First-principles data

r²SCAN predicts that magnesium tin selenide (Mg₂SnSe₄) (No. 121) has a hole eff. mass (directional harmonic avg.) of 0.616 mₑ.
HISS+SOC predicts that La₂SeO₅ (No. 39) has a theoretical minimum direct band gap of 5.417 eV.
SevenNet-0+D3(BJ) (machine-learned potential) predicts that magnesium manganese mercury telluride (Mg₂MnHgTe₄) (No. 156) (remark: not the ground state) has a shear modulus (VRH average) of 6.73 GPa, a modulus of elasticity (Hill average) of 19.04 GPa, a C11 of 42.97 GPa, a C12 of 32.53 GPa, a C13 of 31.17 GPa and a C33 of 61.93 GPa.
r²SCAN gives VW intermetallic (No. 129) a theoretical band gap Eg of 0.00 eV.
r²SCAN gives CoPt2Fe2 (I4mm) (remark: without LO-TO splitting) a highest-frequency Γ mode without LO–TO splitting of 290 1/cm.
r²SCAN gives MAX-phase V₂GaC ((0001) in-plane biaxial strain of +1.5%) a lowest ω_opt(Γ) (< 0 if imaginary) of 99.68 1/cm.
PET-MAD-S 1.6 (machine-learned potential) gives molybdenum zinc indium carbide (Mo₄ZnInC₂) (No. 187) a heat of formation of -0.02 eV/atom.
mBEEF gives cadmium zinc fluoride (Cd₂ZnF₆) (No. 164) a mean atomic volume of 11.9 A^3/atom.
RS-DDH gives strontium calcium oxide (Sr₃CaO₄) (No. 221) (uniaxial [001] strain of +0.5%) a theoretical band gap Eg of 5.62 eV.
PBEsol+D3(BJ) gives indium tin antimonide (InSnSb) (No. 216) a lowest ω_opt(Γ) (< 0 if imaginary) of 76.93 1/cm.
HSE06 gives Li₂Sr₂PSb (No. 187) (with the lattice vectors of Li₂Sr₂PAs) an average nearest-neighbor distance of 2.765 Å and a mean distance between the antimony site and the 3 closest atoms of 2.552 Å.
PBEsol gives Mg3BeN2O (P4/mmm) a shear modulus (VRH average) of 73.21 GPa, a modulus of elasticity (Hill average) of 185.6 GPa, a C11 of 289.2 GPa, a C12 of 28.27 GPa and a C13 of 60.42 GPa.